Calculated properties

Ru<sub>5</sub>Ni (space group No. 187), uniaxially strained by +1.2% along [1-100] by DFT-r2SCAN → minimum optical phonon frequency ω<sub>min</sub> at the Γ point (imaginary modes negative) 81.31 cm⁻¹
MgHgGe<sub>2</sub>As<sub>4</sub> (space group No. 82) by vdW-DF2 → minimum optical phonon frequency ω<sub>min</sub> at the Γ point (imaginary modes negative) 39.92 cm⁻¹
AgInCl4 (space group I-4, no. 82), at a pressure of 3 GPa by DFT-HSE06 → minimum optical phonon frequency ω<sub>min</sub> at the Γ point (imaginary modes negative) 34.59 cm⁻¹
Rb<sub>2</sub>TlTaSe<sub>4</sub> (space group No. 121) by DFT-PBEsol → minimum optical phonon frequency ω<sub>min</sub> at the Γ point (imaginary modes negative) 37.05 cm⁻¹, ⟨ε<sub>∞</sub>⟩ 5.287, n<sub>avg</sub> (long-wavelength limit, mean over directions) 2.299, n<sub>e</sub> − n<sub>o</sub> 0.444
Ba<sub>2</sub>AgAuO<sub>4</sub> (space group No. 12) by DFT-PBEsol → minimum optical phonon frequency ω<sub>min</sub> at the Γ point (imaginary modes negative) 40.22 cm⁻¹
Zn<sub>2</sub>SnO<sub>4</sub> (space group No. 65) by PBE0 → minimum optical phonon frequency ω<sub>min</sub> at the Γ point (imaginary modes negative) 78.82 cm⁻¹
MgCd3S2Se2 (space group R3m), +1% biaxial strain in the (0001) plane by DFT-r2SCAN → minimum optical phonon frequency ω<sub>min</sub> at the Γ point (imaginary modes negative) 46.65 cm⁻¹
SrRh<sub>3</sub>Sn<sub>2</sub> (space group No. 183) by PET-OMat-S (machine-learned potential) → minimum optical phonon frequency ω<sub>min</sub> at the Γ point (imaginary modes negative) 78.58 cm⁻¹
LaAuO2 (space group R-3m), at 8 GPa by DFT-r2SCAN → minimum optical phonon frequency ω<sub>min</sub> at the Γ point (imaginary modes negative) 83.17 cm⁻¹, ⟨ε<sub>∞</sub>⟩ 4.968, n<sub>avg</sub> (long-wavelength limit, mean over directions) 2.229, n<sub>e</sub> − n<sub>o</sub> -0.064
CsNaSeF6 (space group P312, no. 149), +2% biaxial strain in (0001), no Poisson relaxation by DFT-r2SCAN → minimum optical phonon frequency ω<sub>min</sub> at the Γ point (imaginary modes negative) 27.71 cm⁻¹, ⟨ε<sub>∞</sub>⟩ 2.041, n<sub>avg</sub> (long-wavelength limit, mean over directions) 1.429, n<sub>e</sub> − n<sub>o</sub> -0.008
CuZnGaSe<sub>3</sub> (space group No. 8) by DFT (LDA) → minimum optical phonon frequency ω<sub>min</sub> at the Γ point (imaginary modes negative) 59.87 cm⁻¹
Bi2N (space group I41/amd) by DFT-r2SCAN → minimum optical phonon frequency ω<sub>min</sub> at the Γ point (imaginary modes negative) -208.2 cm⁻¹